1. α-cristobalite SiO2(101) with 4.9 single silanols per nm², band of the Hf-O stretch of OH bonded to Hf (mixed with the motion of the slab's own bonds; the highest in wavenumber of 3 such; one mode per cell) at the reacting site before the step Hf-O-H* + InMe3 → Hf-O-InMe2* + CH4 (earlier: HfCl4 binds at O-H and loses Cl as HCl, then H2O replaces the grafted group's Cl with OH, releasing HCl (three times)), 1.6 nm² cell: r2SCAN+rVV10 (remark: less sure, as it couples to atoms that were held) weight of the assigned motion in the band 75 %